Calculated properties

| formula | space group | method | result |
|---|---|---|---|
| Sn2Zn2Mg2Ca | R-3m, No. 166 | r2SCAN | hyperbolic bandwidth 0.00 eV; average imaginary part of the interband relative permittivity (800–2500 nm) 23 |
| PdPtCuSb | F-43m | r2SCAN | calculated energy gap including spin-orbit interaction 0.00 eV |
| C14H14Mn2N2O16P2 | P-1, No. 2 | r²SCAN+rVV10 | linear pressure coefficient of Eg -71.4 meV/GPa; calculated volume deformation potential of the band gap aV 2.43 eV; calculated hydrostatic deformation potential of the lowest direct gap (dE/d ln V) 2.36 eV; log-log slope of magnetic moment versus volume 0.02; bulk modulus of elasticity 34.1 GPa |
| Ca2SrBaTe4 | P2/m, No. 10 | r²SCAN+rVV10 | energy above the ground-state hull 22 meV atom⁻¹; cohesion energy 4.31 eV per atom; density ρ 4.71 g/cm3; energy of formation including the spin-orbit interaction -1.971 eV per atom |
| Ag3Pd6Mn | P21/m, No. 11 | r2SCAN | average volume of manganese atoms by Bader partitioning 11.3 Å^3; average volume of palladium atoms by Bader partitioning 16.4 Å^3; average volume of silver atoms by Bader partitioning 15.5 Å^3 |
| MgAl2VO6 | P1 | r²SCAN+U | effective mass mn* for electrons 6° away from the a axis 3.3 m_e; conduction-band effective mass at 16° from [011] 15 m_e; conduction-band effective mass at 23° from [01−1] 21 m_e |
| HfSc3Sb4 | Cmmm, No. 65 | r²SCAN+rVV10 | ρλ product along the least favorable axis 24.4 ×10⁻¹⁶ Ω m² |
| Al3Zn3Ta2 | Pmmm, No. 47 | r2SCAN | DOS at the Fermi level 0.31 per eV per atom |
| ZnPd6Mn5 | Immm, No. 71 | r2SCAN | formation energy from the elements -0.55 eV per atom |
| In6RhCa | P4/mmm, No. 123 | r2SCAN | L* value 83; CIE a* -1; CIELAB b* -1; chroma in the CIE L*a*b* colour space 1 |
| Pt2MgY | P4/mmm, No. 123 | r2SCAN | σ_abs/V for a small spherical nanoparticle in water at λ = 400–700 nm 27 μm²/μm³; σ_abs/V for a small spherical nanoparticle in water at λ = 700–1350 nm 4.4 μm²/μm³ |
| C16H18ClNO2S | P-1 | r²SCAN + SOC | valence-band spin splitting Δv 0.00 meV; α (VB spin splitting) 0.00 eV Å; spin splitting ΔCB 0.00 meV; spin-splitting coefficient α for conduction electrons 0.00 eV Å |
| Al2PtZr2 | P4/mbm, No. 127 | r2SCAN | minimum Pt–Al interatomic distance 2.50 Å; minimum Zr–Al interatomic distance 2.79 Å |
| EuYB2O6 | R-3, No. 148 | r2SCAN | electron band mass 17.00 m_e |
| GaNa4KO4 | Pbca, No. 61 | r2SCAN | electron band mass 0.40 m_e |
| KRbTe2 | P-62m, No. 189 | r²SCAN+rVV10 | 5p-projected electron count per Te site in the occupied bands 4.8; occupied Te 5p band centre relative to the VBM -1.55 eV |
| WPdYb2O6 | C2/m, No. 12 | r²SCAN+U | electric field gradient Vzz at W -23.0 ×10²¹ V/m²; electric field gradient asymmetry η at the tungsten nucleus 0.50 |
| GaCuNiLa | R3m, No. 160 | r2SCAN | ρλ product along the least favorable axis 27.6 ×10⁻¹⁶ Ω m² |
| Ag9La2Ca | R-3m, No. 166 | r2SCAN | formation energy from the elements -0.19 eV per atom |
| CoLa2GeO6 | R-3, No. 148 | r²SCAN+U | electric field gradient Vzz at O 6.28 ×10²¹ V/m²; electric field gradient asymmetry η at the oxygen nucleus 0.28; unsigned quadrupole coupling constant (QCC) of O 3.89 MHz; highest O NQR frequency 1.15 MHz |
| Zn5Ni5La2 | Pmmm, No. 47 | r2SCAN | ρλ product along the least favorable axis 19.7 ×10⁻¹⁶ Ω m² |
| YbTc2O8 | P-3m1 | r²SCAN+rVV10 | L* value 44; CIE a* -1; CIELAB b* -9; chroma in the CIE L*a*b* colour space 9 |
| GaIr2CaP | P4/nmm, No. 129 | r2SCAN | DOS at the Fermi level 0.39 per eV per atom |
| Pt2GaSn | P21/m | r2SCAN | ρλ product along the least favorable axis 16.6 ×10⁻¹⁶ Ω m² |